First-principles data

V2ZnN (R-3m) / PET-OMat-S (machine-learned potential) / wavenumber of the lowest-lying optical phonon at the Brillouin zone centre (negative if imaginary): 122.6 cm⁻¹
Ba2 Pt3 Zn6 (No. 189) / PET-MAD-S 1.6 (machine-learned potential) / wavenumber of the lowest-lying optical phonon at the Brillouin zone centre (negative if imaginary): 51.83 cm⁻¹
Co4 Ta1 W1 (No. 186) / EAM (force field) / wavenumber of the lowest-lying optical phonon at the Brillouin zone centre (negative if imaginary): 56.45 cm⁻¹
Ag6 La5 Sr1 (No. 65) / DFT (PBEsol) / wavenumber of the lowest-lying optical phonon at the Brillouin zone centre (negative if imaginary): 18.51 cm⁻¹